DFT results

crystal & space group & system & functional & remark & total spin moment m$_s$ of the cell [μB] & largest local magnetic moment (spin contribution) [μB] \\
\hline
WMo3Te8 & Pmm2 & neutral Mo vacancy (site 2 of 3), 24-atom cell & r2SCAN+rVV10 & doubtful: the moment doesn't fit the electron count, so bands are partly filled on this k-mesh & 0.664 & 0.196 \\
HfTi$_2$ZrS$_8$ & P2/m & point defect $\mathrm{As_{S}}$ (next to 2 Hf and 1 Ti), 6.25% As doping & vdW-DF-cx & doubtful & 0.333 & 0.108 \\
KMgAs & Pmmn & point defect $\mathrm{Bi_{Mg}}$, 1 in every 8, with -3% equibiaxial strain parallel to (100) in the ordered crystal's frame & PBE & doubtful: the moment doesn't fit the electron count, so bands are partly filled on this k-mesh & 0.837 & 0.120 \\
Ag2PdP2O7 & C2/c & N substituting for O (site 2 of 4), 1 in 14 & PBE & doubtful & 0.929 & 0.172 \\
MgCdZn$_6$O$_8$ & Cm & point defect $\mathrm{N_{O}}$ (site 2 of 6), substitution level 1/16 & PBE+D3(BJ) & - & 1 & 0.546 \\
NaLiSbNbO$_6$ & R3 & point defect $\mathrm{Ti_{Sb}}$, substitution level 1/4 & PBE0 & doubtful & 0.250 & 0.032 \\
Cu2InGaO4 & Pmma & Hg substituting for Ga, 1 in 4 & r2SCAN & - & 1 & 0.115 \\
cubic lutetium oxide & - & point defect $\mathrm{V_{Lu}}^{×}$ (site 2 of 2), supercell of 40 atoms & r2SCAN & - & 3 & 0.197 \\